We ran TM on CsAuF<sub>6</sub> (#166) (remark: doubtful: it includes the strain energy of another functional's geometry) and found that its formation energy is -1.6 eV per atom.
When NbMoTi<sub>2</sub>O<sub>8</sub> (#21) is calculated with DFT (PBEsol), the formation energy is -2.7 eV per atom.
When K<sub>2</sub>MgZrSe<sub>4</sub> (#10) is calculated with PET-MAD-S 1.6 (machine-learned potential), the formation energy is -1.6 eV per atom.
We ran rMS-RPBEl on a 2D slab of Nb<sub>2</sub>Se<sub>3</sub> (#156) (1L) (remark: doubtful: it includes the strain energy of another functional's geometry) and found that its formation energy is -0.8 eV per atom.
We ran PET-OMat-S (machine-learned potential) on Cu<sub>7</sub>Al<sub>6</sub> (#166) and found that its formation energy is -0.1 eV per atom.
When CsPbBr3 (Cmcm) is calculated with PET-MAD-S 1.6 (machine-learned potential), the formation energy is -1.6 eV per atom.
We ran MACE-MPA-0 (machine-learned potential) on CoPtSi2 (P21) and found that its formation energy is -0.5 eV per atom.
We ran hybrid DFT (HSE06) on Pt<sub>4</sub>Au<sub>5</sub> (#139) (remark: doubtful: it includes the strain energy of another functional's geometry) and found that its formation energy is 0.0 eV per atom.
When Y<sub>2</sub>Ag<sub>2</sub>Sn (#127) is calculated with DFT (PBEsol), the formation energy is -0.5 eV per atom.
When BaIrCu (#12) is calculated with PET-OMat-S (machine-learned potential), the formation energy is -0.1 eV per atom.
We ran DFT-LDA on FInO3Se (#2) (remark: doubtful: it includes the strain energy of another functional's geometry) and found that its formation energy is -1.7 eV per atom.
When BeZn<sub>3</sub>Te<sub>4</sub> (#121) is calculated with DFT (PBEsol), the formation energy is -0.4 eV per atom.
We ran BEEF-vdW on Pd<sub>3</sub>NiS<sub>4</sub> (#84) (remark: doubtful: it includes the strain energy of another functional's geometry) and found that its formation energy is -0.4 eV per atom.
When Ta<sub>3</sub>NbAs<sub>4</sub>Se<sub>4</sub> (#5) is calculated with DFT (r2SCAN), the formation energy is -0.6 eV per atom.
We ran PET-OMAD-S (machine-learned potential) on TaGeTe<sub>4</sub> (#36) (remark: doubtful: it includes the strain energy of another functional's geometry) and found that its formation energy is -0.2 eV per atom.
We ran LDA+SOC on Hf<sub>4</sub>Cu<sub>4</sub>Ge<sub>2</sub>Si<sub>2</sub>Bi<sub>3</sub>Sb (#42) (remark: doubtful: it includes the strain energy of another functional's geometry) and found that its formation energy is -0.2 eV per atom.
We ran rMS-RPBEl on Mg13Mn (C2/m) (remark: not the ground state; doubtful: it includes the strain energy of another functional's geometry) and found that its formation energy is 0.1 eV per atom.
We ran PET-MAD-S 1.6 (machine-learned potential) on HfNb<sub>3</sub>C<sub>2</sub>N<sub>2</sub> (#8) and found that its formation energy is -1.1 eV per atom.
When Ti<sub>4</sub>VGa<sub>3</sub> (#140) is calculated with DFT (PBEsol), the formation energy is -0.4 eV per atom.
We ran SG4 on ZnCd<sub>3</sub>Hg<sub>6</sub>S<sub>4</sub>Te<sub>6</sub> (#6) and found that its formation energy is -0.2 eV per atom.
We ran PET-MAD-S 1.6 (machine-learned potential) on Ag3Hg2In3Te6Se2 (P1) and found that its formation energy is -0.4 eV per atom.
When Ca<sub>5</sub>Bi<sub>2</sub>O<sub>2</sub> (#123) is calculated with SevenNet-0 (machine-learned potential), the formation energy is -1.8 eV per atom.
We ran optB88-vdW on HfZrB<sub>4</sub> (#191) (remark: doubtful: it includes the strain energy of another functional's geometry) and found that its formation energy is -1.1 eV per atom.
We ran r²SCAN+rVV10 on LaCe<sub>3</sub>Pt<sub>16</sub>In<sub>4</sub> (#215) and found that its formation energy is -0.9 eV per atom.